Simulation summary

Crystal	Symmetry	System	Theory	Remark	Result
wurtzite H₄NF	-	(101̄0)-oriented surface, 11.3 Å film	r2SCAN+D3(BJ)	-	VBM depth below vacuum 7.10 eV
Mg₃Ni₂₀B₆	Fm3̄m, cubic	neutral Mg antisite on the Ni site (Mg_Ni) (3-fold site), 29-atom cell, from the pure elements	r2SCAN	doubtful: it includes the strain energy of another functional's geometry	formation enthalpy 0.93 eV
Ge₂SiC	Pmn2₁, orthorhombic	(100)-oriented surface, 9.3 Å film	optB86b-vdW	-	mean density of states in a window of roughly ±0.2 eV centred on E_F 0.264 states/eV per atom
WMo₂AlN₄	Cm, monoclinic	(010)-oriented surface, 6.2 Å film	r2SCAN	-	conduction band minimum below the vacuum level 3.77 eV
BAlN₂	-	(112̄0) thin film, about 9 Å thick (on the ordered crystal's own axes)	optB88-vdW	-	conduction band minimum below the vacuum level 2.58 eV
orthorhombic zinc monoantimonide	-	(010)-oriented surface, 7.7 Å film	PBEsol	-	VBM depth below vacuum 4.48 eV
In₃AlP₄	Cm, monoclinic	(010)-oriented surface, 8.3 Å film	r2SCAN+rVV10	-	conduction band minimum below the vacuum level 3.94 eV
AuAg₄In₃	P6̄m2, hexagonal	-	PBE	-	mean density of states in a window of roughly ±0.4 eV centred on E_F 0.310 states/eV per atom
3R-tungsten disulfide	R3m, rhombohedral	vanadium substituting for W, 25% V	PBE+D3(BJ)	-	a-axis length 3.158 Å; c 17.66 Å; average distance from the impurity site to the 6 nearest atoms 2.354 Å; volumetric strain based on volume per atom -2.405 %
Sc3In2N5	Immm	(010) surface, 9.1 Å film	PBE	doubtful: it includes the strain energy of another functional's geometry	surface energy per unit area 0.86 J m⁻²
ScIn3O6	R3	-	LDA	-	theoretical maximum gap around the Fermi energy 2.040 eV; theoretical energy gap between occupied and unoccupied states 2.040 eV
orthorhombic KO₄Cl	-	(001)-oriented surface, 11.2 Å film	PBE0@PBE	-	VBM depth below vacuum 9.12 eV
Na₂Zn₃Te₄	P4̄3m, cubic	-	PBEsol	-	formation energy -0.40 eV per atom
IrSn₄	Ccce, orthorhombic	(001)-oriented surface, 12.6 Å film	PET-OMat-S (machine-learned potential)	-	surface energy per unit area 0.76 J m⁻²
TaVP₂	Imm2, orthorhombic	(010)-oriented surface, 9.9 Å film	PBE	-	mean nearest-neighbor separation 2.414 Å; slab thickness d between the centres of the outermost atoms 8.364 Å; shortest nearest-neighbor distance 2.360 Å
CdZn₃O₄	Pm, monoclinic	-	PBE	-	formation energy -1.31 eV per atom
Ga₂AlP₃	P3m1, trigonal	(112̄0)-oriented surface, 5.7 Å film	PBE	-	conduction band minimum below the vacuum level 5.09 eV
PtAu	P4/mmm, tetragonal	-	CHGNet 0.3.0 (machine-learned potential)	-	isotropic shear modulus μ (Hill approximation) 26.55 GPa; E_VRH 76.39 GPa; enthalpy of mixing ΔH_mix with respect to pure Fm3̄m platinum and Fm3̄m gold 35.27 meV/atom; Poisson's ratio (Hill) 0.439; polycrystalline longitudinal elastic wave velocity v_l 3.550 km s⁻¹; transverse elastic wave velocity in the polycrystal 1.175 km s⁻¹
TaW	C2/m, monoclinic	(100)-oriented surface, 11.2 Å film	PBEsol	-	mean density of states in a window of roughly ±0.2 eV centred on E_F 0.953 states/eV per atom
NbW	Cmme, orthorhombic	(010)-oriented surface, 4.6 Å film	WC	-	work function φ 4.60 eV
Sr₂HfSnO₆	I4/m, tetragonal	(100)-oriented surface, 8.5 Å film	r2SCAN+D3(BJ)	-	conduction band minimum below the vacuum level 3.14 eV
Cd₂SeTe	P3m1, trigonal	(112̄0)-oriented surface, 6.8 Å film	HSEsol	-	theoretical electronic band gap 2.41 eV
fluorite-type CoSi2	Fm-3m	Ag substituting for Co, 1 in 8	PBE	-	a-axis length 5.440 Å; average distance from the impurity site to the 8 nearest atoms 2.531 Å; volumetric strain based on volume per atom 3.896 %
SiGe₃N₄O₂	P1, triclinic	-	SevenNet-0 (machine-learned potential)	-	transverse elastic wave velocity in the polycrystal 3.852 km s⁻¹; Debye characteristic temperature from elastic data 529.5 K